Calculated properties

Zn2SeSF2 [P1]
functional: DFT-HSE06
remark: doubtful: it includes the strain energy of another functional's geometry
energy of mixing ΔE_mix (reference states: ZnSeF and ZnSF, both in space group C2): 4.270 meV/atom

SrCsP [P4/nmm]
functional: SCAN+rVV10
formation energy per atom: -0.9 eV/atom

NaSbSSe [R3m]
functional: DFT-HSE06
theoretical bandgap: 1.1 eV

Zn6Au3CdRh2 [I4mm]
functional: r2SCAN+SOC
electronic DOS in a window of about ±0.4 eV centered on the Fermi energy: 0.257 states/eV per atom
energy of mixing ΔE_mix (reference states: RhAu2Zn3 and RhCd2Zn3, both in space group P4/mmm): -12.54 meV/atom

Ga2LaSb [P4/mmm]
functional: rev-vdW-DF2
formation energy per atom: -0.6 eV/atom

ScBa2O3F [P4/nmm]
functional: DFT-PBEsol
remark: without LO-TO splitting
highest phonon wavenumber at q = 0 (without LO–TO splitting): 588 cm-1

CoAgS2 [C2/m]
functional: GW (G₀W₀@HSE06)
theoretical bandgap: 1.7 eV

ScRhNi2 [P4/mmm], on the lattice of ScRhPt2
functional: r2SCAN+rVV10
net magnetic moment μ: 0.3 μ_B/atom

InNbZr2 [P4/mmm]
functional: WC
remark: doubtful: it includes the strain energy of another functional's geometry
formation energy per atom: -0.2 eV/atom

β-Ga2O3 [C2/m], +1% biaxial strain in the (001) plane
functional: DFT-r2SCAN
static dielectric constant: 11
experiment: unstrained Ga2O3 (β, monoclinic, C2/m): static permittivity = 10

InAl3P3Sb [P3m1]
functional: SevenNet-0 (machine-learned potential)
bulk elastic modulus: 65 GPa

AlCo2Ge2 [P-3m1]
functional: PET-OMat-S (machine-learned potential)
G_VRH: 65.81 GPa
modulus of elasticity (Hill average): 170.8 GPa
C11: 212.3 GPa
C12: 84.50 GPa
C13: 93.19 GPa
C33: 326.8 GPa

Ta2GaAl [C2]
functional: HISS
theoretical bandgap: 0.0 eV

copper monoxide [Pca2_1], at the lattice parameters of SnO
functional: PBEsol+SOC
electronic DOS in a window of about ±0.4 eV centered on the Fermi energy: 0.781 states/eV per atom
maximum local spin moment: 0.344 Bohr magnetons
maximum absolute m_orb over all atomic sites: 0.023 Bohr magnetons
experiment: unstrained CuO (C2/c): ordered moment = 0.65 μB (for Cu)

Sn2CuAu2Co [Immm]
functional: DFT-PBEsol
remark: not the ground state
cell length a: 3.876 Å
cell parameter along the b axis: 4.178 Å
lattice constant c: 12.76 Å
crystal density: 12.12 g/cm³
mean nearest-neighbor separation: 2.655 Å
shortest Sn nearest-neighbour distance: 2.712 Å

cadmium metatantalate [C2/m]
functional: vdW-DF2
hole eff. mass (directional harmonic avg.): 1.375 m₀

Al3AgY4 [I4/mmm]
functional: r2SCAN+D3(BJ)-ATM
mean atomic volume: 23 A^3/atom

TcCsF6 [Fm-3m]
functional: MS1
formation energy per atom: -2.2 eV/atom

Zn3Pt2Nb [P4/mmm]
functional: HSE12s
electronic DOS in a window of about ±0.2 eV centered on the Fermi energy: 0.228 states/eV per atom

NbRuRhPt [Pmmm], on the lattice of MoRuRhPt
functional: DFT-HSE06
electronic DOS in a window of about ±0.2 eV centered on the Fermi energy: 0.310 states/eV per atom
Fermi-surface average of v_F: 7.291 10⁵ m/s

Sc2CuPd [Fm-3m]
functional: DFT-PBEsol
bulk elastic modulus: 111 GPa

InGa2Al2As5 [Cm]
functional: DFT-PBEsol
hole eff. mass (directional harmonic avg.): 0.130 m₀
G_VRH: 37.63 GPa
modulus of elasticity (Hill average): 95.13 GPa
Poisson's ratio ν_H in the Hill approximation: 0.264
Vickers hardness (empirical model): 5.682 GPa

beryllium monoxide [Pm-3n]
functional: r2SCANh
theoretical bandgap: 6.7 eV
experiment: BeO (P63mc): band gap = 10.6 eV

LiO8 [Cm]
functional: rev-vdW-DF2
theoretical bandgap: 0.0 eV

ordered Rb0.5K2.5P [P3m1]
functional: DFT-HSE06
cell length a: 5.716 Å
lattice constant c: 10.22 Å
crystal density: 1.969 g/cm³
mean nearest-neighbor separation: 3.338 Å
shortest K nearest-neighbour distance: 3.300 Å
longest K–X distance (X = first-shell neighbor): 3.750 Å

MgLiCsS2 [C2/m]
functional: MACE-MPA-0 (machine-learned potential)
G_VRH: 16.01 GPa
modulus of elasticity (Hill average): 39.05 GPa
Poisson's ratio ν_H in the Hill approximation: 0.220
v_L (polycrystal): 3.930 km s⁻¹
transverse acoustic velocity v_T in polycrystalline form: 2.355 km s⁻¹
Debye temperature Θ_D from the average sound velocity: 260.9 K

TaGa2AsO8 [Cmmm]
functional: r2SCAN+D3(BJ)
mean atomic volume: 10 A^3/atom

MgPb3S2Se2 [R3m]
functional: DFT (LDA)
remark: doubtful: the gap is so narrow that the bands may be inverted
electron band mass: 0.24 m₀

AlGa2ScN4 [I-4]
functional: DFT-PBEsol
static dielectric constant: 11

Cu8Cr [I4/mmm]
functional: DFT-r2SCAN
crystal density: 8.695 g/cm³
mean nearest-neighbor separation: 2.518 Å
cell length a: 7.660 Å
lattice constant c: 3.648 Å
Cu-site bond length averaged over the 12 nearest neighbours: 2.559 Å

Sr2Y2NaAgSe6 [Amm2]
functional: DFT-PBEsol
formation energy per atom: -1.6 eV/atom

AlAg2La2 [Immm], at the lattice parameters of Ca2Ag2Al
functional: DFT-PBEsol
min. optical phonon freq. at Γ (imag. as negative): 54.16 cm-1